Compound & Symmetry & Case & Functional & Remark & Result \\
\hline
KMg2V4Si8O24 & C2/m & neutral K vacancy & r2SCAN & - & net magnetic moment of the vacancy supercell relative to the pristine supercell 0.00 Bohr magnetons \\
Ca2DyNbO6 & Pc & - & r2SCAN & - & volume per atom 13 Å^3/atom \\
monoclinic Mo$_{4}$GaSi$_{7}$ & No. 6 & slab: large & r2SCAN & −1.28 eV on another face & NH$_{3}$ adsorption energy using the regularized-restored SCAN (r²SCAN) functional -1.05 eV \\
monoclinic TaAgAl & No. 10 & - & r2SCAN & - & volume per atom 17 Å^3/atom \\